crystal & space group & method & colour CIELAB (L*) & colour CIELAB (a*) & colour CIELAB (b*) & colour CIELAB (C*) \\
\hline
Pd$_{8}$La$_{2}$P & Amm2 & DFT-r2SCAN & 81 & 0.00 & 4 & 4 \\
bismuth antimonide & R$\bar{3}$m & r²SCAN+rVV10 & 90 & -3 & -3 & 4 \\
Zr$_{2}$HfSrN$_{4}$ & R3m & DFT-r2SCAN & 70 & 27 & 46 & 53 \\
Bi$_{4}$Zn$_{3}$Ca$_{2}$ & Cmce & r²SCAN+rVV10 & 82 & -2 & 1 & 2 \\
Ga$_{3}$Cu$_{2}$Zr$_{2}$ & Cmcm & DFT-r2SCAN & 77 & 1 & 5 & 5 \\
ordered Sr$_{0.5}$Ca$_{0.5}$Al$_{2}$ & F$\bar{4}$3m & DFT-r2SCAN & 79 & 8 & -6 & 10 \\
Pd6Pt5In & Cmmm & DFT-r2SCAN & 87 & 1 & 5 & 5 \\
Ru$_{2}$ScY$_{2}$ & Immm & DFT-r2SCAN & 79 & -1 & -1 & 1 \\
InZnPd & Cmcm & DFT-r2SCAN & 81 & 1 & 0.00 & 1 \\
GaRh$_{2}$ & P6$_{3}$/mmc & DFT-r2SCAN & 84 & -3 & 1 & 3 \\
ScAgAu2Al2 & P-3m1 & DFT-r2SCAN & 80 & 0.00 & 6 & 6 \\
GaRh5S8 & F-43m & DFT-r2SCAN & 72 & 2 & 3 & 4 \\
Al$_{3}$Ru$_{4}$W & I4/mmm & DFT-r2SCAN & 76 & 3 & -2 & 4 \\
Ba2CaPt2 & P4/mbm & DFT-r2SCAN & 67 & -1 & -4 & 4 \\
Zn$_{4}$ZrY & Pmmm & DFT-r2SCAN & 74 & 6 & 10 & 11 \\
Ca2IrZn3Ga4 & P-4m2 & DFT-r2SCAN & 83 & 2 & 9 & 9 \\